| compound | system | method | remark | result |
|---|---|---|---|---|
| non-crystalline In-Ga oxide of metal composition In:Ga = 1:2 | O atom (bonded to 1 In and 2 Ga; 3.84 Å from the defect) (the lower in coupling of 2 such) at an O vacancy (charge +2; the missing O was bonded to 1 In and 2 Ga; nearest metals Ga at 2.0 Å, Ga at 2.1 Å, In at 2.2 Å, Ga at 3.3 Å and Ga at 3.5 Å) | LAK on r2SCAN geometries | such values missed their lab check; a learned potential made the glass; the sign means little, as η is near 1 | quadrupole coupling C_Q of ¹⁷O -2.33 MHz |
| a-InGaZnO (In:Ga:Zn = 2:1:3) | O atom (neighbours In at 2.13 Å (which has 5 O), In at 2.16 Å (5 O), In at 2.23 Å (6 O), In at 2.27 Å (6 O); 2.84 Å from the defect) at an O vacancy (charge 0; the missing O was bonded to 1 In, 1 Ga and 1 Zn; nearest metals Ga at 1.7 Å, Zn at 1.7 Å, In at 2.2 Å, In at 3.0 Å and Zn at 3.3 Å) | HSE06 on r2SCAN geometries | such values missed their lab check; a learned potential made the glass | quadrupole coupling C_Q of ¹⁷O 2.86 MHz; field-gradient asymmetry η 0.35 |
| non-crystalline In-Zn oxide of metal composition In:Zn = 2:1 | O atom (bonded to 3 In; 3.97 Å from the defect) at an O vacancy (charge +2; the missing O was bonded to 2 In and 1 Zn; nearest metals In at 2.4 Å, Zn at 2.6 Å, In at 2.8 Å, In at 3.0 Å and In at 3.1 Å) | HSE06 on r2SCAN geometries | such values missed their lab check; a learned potential made the glass | quadrupole coupling C_Q of ¹⁷O 4.84 MHz |
| a-InGaZnO (In:Ga:Zn = 2:1:1) | O atom (bonded to 2 In and 1 Ga at 1.81 to 2.18 Å), quenched, defect-free, sample ID 8 | HSE06 on r2SCAN geometries | such values missed their lab check; a learned potential made the glass | quadrupole coupling C_Q of ¹⁷O 4.63 MHz |
| non-crystalline Ga-Zn oxide of metal composition Ga:Zn = 5:1 | O atom (bonded to 3 Ga; 3.55 Å from the defect) at interstitial H (charge +1; as a hydroxyl; nearest metals Ga at 2.4 Å, Ga at 2.4 Å, Ga at 2.5 Å, Ga at 2.9 Å and Zn at 3.1 Å) | HSE06 on r2SCAN geometries | such values missed their lab check; a learned potential made the glass | quadrupole coupling C_Q of ¹⁷O 4.97 MHz |
| a-InGaZnO (In:Ga:Zn = 3:2:1) | O atom (bonded to 1 In, 1 Ga and 1 Zn at 1.86 to 2.11 Å), quenched, defect-free, sample ID 3 | r2SCAN meta-GGA | such values missed their lab check; a learned potential made the glass | quadrupole coupling C_Q of ¹⁷O 6.76 MHz; field-gradient asymmetry η 0.50 |
| non-crystalline In-Zn oxide of metal composition In:Zn = 1:1 | O atom (bonded to 2 In and 2 Zn; 3.44 Å from the defect) at interstitial H (charge +1; as a hydroxyl; nearest metals Zn at 2.5 Å, Zn at 2.5 Å, Zn at 2.5 Å, In at 2.7 Å and In at 2.8 Å) | r2SCAN meta-GGA | such values missed their lab check; a learned potential made the glass; includes a lasting rearrangement of the glass | quadrupole coupling C_Q of ¹⁷O 2.05 MHz; field-gradient asymmetry η 0.16 |
| amorphous In-Ga oxide (In:Ga = 3:1) | O atom (bonded to 3 In and 1 Ga; 2.92 Å from the defect) at an O vacancy (charge 0; the missing O was bonded to 3 In and 1 Ga; nearest metals Ga at 1.6 Å, In at 2.0 Å, In at 2.3 Å, In at 2.7 Å and Ga at 3.4 Å) | r2SCAN meta-GGA | such values missed their lab check; a learned potential made the glass; it may ionize in a larger cell | quadrupole coupling C_Q of ¹⁷O 1.65 MHz; field-gradient asymmetry η 0.56 |